First-principles data

AlB2-type NbB$_{2}$ (space group P6/mmm) (at 5 GPa) was studied in GGA-PBE, where its DOS near E$_{F}$ (about ±0.2 eV) equals 0.336 states/eV per atom, its ⟨v$_{F}$⟩ equals 8.275 10⁵ m/s, its Drude ħω_p (rms average over x, y and z) equals 8.520 eV, its Drude ħω_p (ab-plane component) equals 8.413 eV, its c-axis Drude plasma frequency equals 8.732 eV and its ρ × λ (directional average) equals 5.974 10⁻¹⁶ Ω m².